DFT results

| crystal | case | theory | remark | log10 of the equilibrium fractional coverage by the intact molecule, ignoring reactions (250 °C) |
|---|---|---|---|---|
| bare TiN(100) slab | (dimethylamino)dimethyl(3,3,3-trifluoropropyl)silane adsorbed, 1.16 nm² slab cell, gas phase at 10 Pa | transition-state theory on optB88-vdW//r2SCAN+rVV10 | not checked against measurements | -3.7 |
| a-HfO₂ slab with 6.7 surface OH per nm² | tetrakis(ethylmethylamido)hafnium adsorbed on a full inhibitor layer of ethanol (bound by EtOH + OH* → C2H5O* + H2O; 5.9 per nm²), less one molecule per cell,, 1.19 nm² slab cell, gas phase at 10 Pa | transition-state theory on rev-vdW-DF2//r2SCAN+rVV10 | not checked against measurements; crowded by its periodic images; one patch of a glass that a learned potential made; with estimated vibrations | -9.3 |
| amorphous SiO2 with 4.1 OH per nm² | tricarbonyl(trimethylenemethane)ruthenium adsorbed on a full inhibitor layer of 1,3-diisopropylimidazol-2-ylidene (bound by IiPr + H* → C9H17N2*; 0.7 per nm²), 1.45 nm² cell, gas at 10 Pa | transition-state theory on r2SCAN+rVV10 | not checked against measurements; one patch of a glass that a learned potential made; the slab has a lower form; with estimated vibrations | -8.0 |
| Mo native oxide, modeled as a-MoO₃ with 4.1 OH/nm² | H2 adsorbed on a full inhibitor layer of bis(dimethylamino)dimethylsilane (bound by SiMe2(NMe2)2 + H* → SiC4H12N* + C2H7N; 2.0 per nm²), 1.46 nm² slab cell, gas phase at 10 Pa | transition-state theory on r2SCAN+rVV10 | this method missed its lab check on layers' densities and losses; one patch of a glass that a learned potential made | -7.5 |